zinc-blende InP in #216, C-Se pair (C_P–Se_P), charge 0, Cs symmetry, local vibrational mode: the 2nd highest of 3 by r²SCAN => ¹²C→¹³C isotope shift of the harmonic frequency for the defect's C atom -19.9 cm⁻¹
wurtzite AlN, B-C pair (B_Al–C_N), charge +2, Cs symmetry, local vibrational mode: the highest of 2, shared by the defect's B and C by r²SCAN => ¹¹B→¹⁰B isotope shift of the harmonic frequency for the defect's B atom 34.9 cm⁻¹, ¹²C→¹³C isotope shift of the harmonic frequency for the defect's C atom -15.7 cm⁻¹
4H-SiC, B-C pair (B_Si–C_Si), 4H polytype, charge 0, C1 symmetry, local vibrational mode: the 2nd highest of 5 found about its light atoms, mostly of atoms other than the defect's C and B, in a phonon gap by r²SCAN (remark: its lab check passed, but had no case like this; further local modes may be missing) => ¹¹B→¹⁰B isotope shift of the harmonic frequency for the defect's B atom 1.1 cm⁻¹
wurtzite GaN, B-O pair (B_Ga–O_N), charge +1, Cs symmetry, local vibrational mode: the 7th highest of 10, in a phonon gap by r²SCAN (remark: its lab check passed, but had no case like this) => ¹¹B→¹⁰B isotope shift of the harmonic frequency for the defect's B atom 3.8 cm⁻¹
B3 AlAs, C-vacancy pair (C_As–V_As), charge 0, Cs symmetry, local vibrational mode: the 11th highest of 11 found about its light atoms, mostly of atoms other than the defect's C, in a phonon gap by r²SCAN (remark: its lab check passed, but had no case like this; the defect has a further local mode, which wasn't calculated) => ¹²C→¹³C isotope shift of the harmonic frequency for the defect's C atom -0.9 cm⁻¹
cubic Y2O3, Al-N pair (Al_Y–N_O), charge +3, C1 symmetry, local vibrational mode: the 2nd highest of 6 by r²SCAN (remark: its lab check passed, but had no case like this) => Δω_harm (¹⁶O → ¹⁸O at an O site 1.76 Å from the defect Al) -15.9 cm⁻¹
cubic Sc2O3 in #206, vacancy-H pair (V_Sc–H_i), charge 0, C1 symmetry, local vibrational mode: the 4th highest of 4, a bend or wag of H across its bond to O by r²SCAN (remark: may lie within the host's longitudinal optical band) => Δω_harm (¹⁶O → ¹⁸O at an O site 0.98 Å from the defect H) -2.9 cm⁻¹
zinc-blende GaAs in F-43m, As on Ga's site next to Si on Ga's site, charge +1, Cs symmetry, local vibrational mode: the highest of 3, mainly a stretch of As-Si by r²SCAN (remark: the cell may be too small) => harmonic vibrational frequency shift on substituting ³⁰Si for the defect's ²⁸Si -10.4 cm⁻¹
polar orthorhombic HfO2 in #29, C-Mg pair (C_O–Mg_Hf), charge +4, at a 4-fold site of O, C1 symmetry, local vibrational mode: the 2nd highest of 4 by r²SCAN (remark: its lab check passed, but had no case like this) => ¹²C→¹³C isotope shift of the harmonic frequency for the defect's C atom -39.2 cm⁻¹
sphalerite ZnSe, N-vacancy pair (N_Se–V_Se), charge -1, Cs symmetry, local vibrational mode: the 3rd highest of 4, mainly a stretch of Zn-N by r²SCAN (remark: the structure may be metastable in r2SCAN) => change in harmonic vibrational frequency on ¹⁵N labelling of the ¹⁴N atom of the defect -15.7 cm⁻¹
diamond-cubic Ge in Fd-3m, interstitial F next to interstitial O, at the measured lattice, charge +1, Cs symmetry, local vibrational mode: the 2nd highest of 4 by r²SCAN => isotopic shift in harmonic frequency when the defect's ¹⁶O is replaced by ¹⁸O -19.4 cm⁻¹
wurtzite ZnO, Al-Mg pair (Al_Zn–Mg_Zn), charge +1, Cs symmetry, local vibrational mode: the 7th highest of 9, in a phonon gap by r²SCAN (remark: its lab check passed, but had no case like this) => ²⁴Mg → ²⁶Mg isotope shift of the harmonic frequency (defect Mg atom substituted) -3.7 cm⁻¹